Simulation summary

PBE+D3 predicts that Cu3Al (P21/m) (remark: doubtful: it includes the strain energy of another functional's geometry) has an enthalpy of formation of -0.1 eV per atom. As measured, Cu3Al (phase not stated) has a formation enthalpy of -16.8 kcal/mol (298 K).

HSE06 gives a neutral As vacancy defect (VAs) (site 2 of 3) in Al3PAs2 (No. 21) (supercell of 24 atoms) (remark: doubtful) a net magnetic moment of the simulation cell (spin only) of 0.000 μB and a largest local spin magnetic moment μ_spin of 0.000 μB.

PBEsol predicts that the (10-10) surface of GaAl5N6 (P31m) (14.1 Å film) has an E_vac − E_VBM of 5.9 eV.

PBE predicts that AlGa2P2As (No. 156) has an effective mass of electrons of 0.10 mₑ.

B3LYP gives HfSi2N4 (No. 9) a calculated bandgap energy of 3.5 eV.

HSE06@PBE gives the (100) surface of ZrO2 (P42/nmc) (7.2 Å film) an E_vac − E_VBM of 7.0 eV.

PBEsol gives a (0001)-oriented Ag2Li surface (No. 164) (slab thickness = 6.8 Å) a calculated bandgap energy of 0.0 eV.

PBE+D3(BJ) predicts that AlInPAs (No. 25) (-1.5% biaxial strain in the (001) plane, {001} in the parent tetragonal cell) has a calculated largest energy gap near the Fermi level of 1.075 eV and a calculated electronic gap between occupied and empty levels of 1.075 eV.

SCAN predicts that a (110)-oriented zinc-blende GaSb surface (No. 216) (slab thickness = 10.8 Å) has an electron affinity χ of 4.1 eV. In the lab, the (110) surface of GaSb (F-43m) shows an electron affinity of 4.06 eV (single crystal, (110) face, photoelectric threshold minus gap).

PBE predicts that Cu2Co (No. 139) has a C11 of 267.0 GPa, a C12 of 74.91 GPa, a C13 of 124.6 GPa, a C33 of 197.4 GPa, a C44 of 88.20 GPa and a VRH Poisson's ratio of 0.340.

PBEsol gives H substituting for O in CsOs2O6 (I41/amd) (1 in 24) a substitutional energy of 2.3 eV.

LDA gives a sheet of 3R-WS2 (R3m) (2 layers) (remark: doubtful) an electron affinity χ of 3.9 eV.

PBE predicts that a neutral Si-on-Ge antisite (SiGe) in GeSiCSn (No. 156) (relative to the pure elements, supercell of 36 atoms) has an energy of formation of -0.1 eV.

LDA gives NbYO4 (No. 13) (remark: doubtful: it includes the strain energy of another functional's geometry) an enthalpy of formation of -3.6 eV per atom.

PBEsol gives a neutral S vacancy in 2H-MoS2 (P63/mmc) (under +1% of biaxial strain in the (0001) plane, 24-atom cell, Mo-rich) (remark: doubtful: it includes the strain energy of another functional's geometry) an energy of formation of 1.7 eV.

r2SCAN+D3(BJ) gives a neutral H interstitial in AlF3 (Pm-3m) (32-atom cell) a calculated largest energy gap near the Fermi level of 4.765 eV and a calculated electronic gap between occupied and empty levels of 4.765 eV. Experimentally, undoped AlF3 (R-3c) has a band gap of 11.0 eV (approximate value).

PET-OMAD-S (machine-learned potential) gives Sn-site Ga (GaSn) (site 1 of 2) in Sn2HfSiO8 (No. 35) (1 out of 8) a substitutional energy of 0.7 eV.

LDA gives In-site Ga (GaIn) (next to 1 As and 3 P) in In6P5As (No. 21) (1 out of 12) a calculated largest energy gap near the Fermi level of 0.257 eV and a calculated electronic gap between occupied and empty levels of 0.257 eV.

PBE gives a (100)-oriented Rh2LaAs2 surface (No. 129) (slab thickness = 8.7 Å) a DOS near EF (about ±0.2 eV) of 0.528 states/eV per atom.

PBE gives a (001)-oriented MnP-type PtGe surface (No. 62) (slab thickness = 9.3 Å) a surface formation energy of 1.1 J/m2.

HSE06@PBE gives an isolated sheet of ordered AlSe0.5S0.5 (No. 156) (4 monolayers) a calculated direct band gap of 3.216 eV.

PBEsol predicts that an isolated sheet of HfTe2 has a DOS near EF (about ±0.4 eV) of 0.225 states/eV per atom.

r2SCAN predicts that Ni-site Al (AlNi) in CuNiSb2 (No. 164) (25% Al doping) has a DOS near EF (about ±0.4 eV) of 0.393 states/eV per atom.

r2SCAN predicts that a neutral Ni-on-Al antisite (NiAl) (site 2 of 4) in Al4Cu2Ni (No. 160) (relative to the pure elements, supercell of 28 atoms) (remark: doubtful: it includes the strain energy of another functional's geometry) has an energy of formation of -0.6 eV.